five-coordinate site of GaF3(01-12), reaction Ga(OH)2* + F* → Ga vacancy + GaF(OH)2(g) at a top Ga atom (originally bonded to 5 F), 2.01 nm² cell / ωB97M-V//r2SCAN+rVV10 (remark: not checked against measurements) / E_des(etch product): 5.29 eV
a-AlF3, reaction Al(TMEDA)* + 3 F* → Al vacancy + AlF3(TMEDA)(g) (TMEDA = tetramethylethylenediamine) at a top Al atom (originally bonded to 5 F), 1.39 nm² cell / rev-vdW-DF2//r2SCAN+rVV10 (remark: not checked against measurements; a state may be metastable; one site of one small amorphous model) / E_des(etch product): 3.58 eV
α-PdCl2(110), reaction Pd(THF)* + 2 Cl* → Pd vacancy + PdCl2(THF)(g) at a top Pd atom (originally bonded to 4 Cl), 1.55 nm² cell / HSE06-D3(BJ)//r2SCAN+rVV10 (remark: not checked against measurements; a state may be metastable) / E_des(etch product): 4.31 eV
fluorinated monoclinic HfO2(-111), with 18.3 F per nm², reaction Hf(OCH3)3* + F* → Hf vacancy + HfF(OCH3)3(g) at a top Hf atom (originally bonded to 6 F; already out on the surface, 6.3 Å from its lattice site), in a rebuilt form of the surface, 1.31 nm² cell / rev-vdW-DF2//r2SCAN+rVV10 (remark: not checked against measurements; includes a rearrangement of the surface; the surface has many rebuilt forms, and lower ones may exist; the surface is metastable, as it has a lower form) / E_des(etch product): 2.63 eV
a-HfOF2, reaction Hf(NMe2)2* + 2 F* → Hf vacancy + HfF2(NMe2)2(g) at a top Hf atom (originally bonded to 6 F), 1.39 nm² cell / ωB97M-V//r2SCAN+rVV10 (remark: not checked against measurements; one site of one small amorphous model) / E_des(etch product): 4.08 eV
MgF2(110), reaction Mg(en)* + 2 F* → Mg vacancy + MgF2(en)(g) (en = ethylenediamine) at a top Mg atom (originally bonded to 5 F), 1.58 nm² cell / ωB97M-V//r2SCAN+rVV10 (remark: not checked against measurements) / E_des(etch product): 6.50 eV
(-111) HfF4, reaction Hf(acac)3* + F* → Hf vacancy + HfF(acac)3(g) at a top Hf atom (originally bonded to 6 F), 1.78 nm² cell / rev-vdW-DF2//r2SCAN+rVV10 (remark: not checked against measurements; a state may be metastable) / E_des(etch product): 2.65 eV
CrF3(01-12) at its fivefold site, reaction Cr(acac)* + 2 F* → Cr vacancy + CrF2(acac)(g) at a top Cr atom (originally bonded to 5 F), 1.27 nm² cell / r2SCAN+rVV10 (remark: not checked against measurements; includes a rearrangement of the surface) / E_des(etch product): 7.01 eV
(10-14) MnCl2, reaction Mn(C2H5)* + Cl* → Mn vacancy + MnCl(C2H5)(g) at a top Mn atom (originally bonded to 5 Cl), 1.58 nm² cell / ωB97M-V//r2SCAN+rVV10 (remark: not checked against measurements) / E_des(etch product): 2.59 eV
MgCl2(10-14), reaction Mg(dmae)2* → Mg vacancy + Mg(dmae)2(g) (dmae = 2-dimethylaminoethoxide) at a top Mg atom (originally bonded to 5 Cl), 1.56 nm² cell / RPBE//r2SCAN+rVV10 (remark: not checked against measurements) / E_des(etch product): 2.32 eV
HfO2(-111) (monoclinic, chlorinated surface, 9.2 Cl/nm²), reaction Hf(SCH3)3* + Cl* → Hf vacancy + HfCl(SCH3)3(g) at a top Hf atom (originally bonded to 4 O and 3 Cl), 1.31 nm² cell / HSE06-D3(BJ)//r2SCAN+rVV10 (remark: not checked against measurements; includes the strain of a crowded layer; may include a rearrangement of the surface) / E_des(etch product): 3.39 eV
five-coordinate site of ScF3(100), reaction Sc(OH)3* → Sc vacancy + Sc(OH)3(g) at a top Sc atom (originally bonded to 5 F), 1.62 nm² cell / r2SCAN+rVV10 (remark: not checked against measurements; includes a rearrangement of the surface; the vacancy's form may be peculiar to r2SCAN+rVV10) / E_des(etch product): 5.76 eV
SnF4(001), reaction Sn(OH)* + 3 F* → Sn vacancy + SnF3(OH)(g) at a top Sn atom (originally bonded to 6 F), 1.65 nm² cell / RPBE//r2SCAN+rVV10 (remark: not checked against measurements) / E_des(etch product): 1.79 eV
β-ZrF4(100) with one added ZrF4 unit, reaction Zr(CF3COO)3* + F* → ZrF(CF3COO)3(g) at the added Zr atom (originally bonded to 6 F), 1.54 nm² cell / r2SCAN+rVV10 (remark: not checked against measurements) / E_des(etch product): 3.61 eV
clean hexagonal La2O3(0001) surface, reaction LaCl3(py)* + 3 H* (on O) → La vacancy holding 3 H + LaCl3(py)(g) (py = pyridine) at a top La atom (originally bonded to 6 O), 1.20 nm² cell / ωB97M-V//r2SCAN+rVV10 (remark: not checked against measurements; a state may be metastable) / E_des(etch product): 4.71 eV
NiF2(110), reaction Ni(NMe2)* + F* → Ni vacancy + NiF(NMe2)(g) at a top Ni atom (originally bonded to 5 F), 1.20 nm² cell / RPBE//r2SCAN+rVV10 (remark: not checked against measurements) / E_des(etch product): 1.21 eV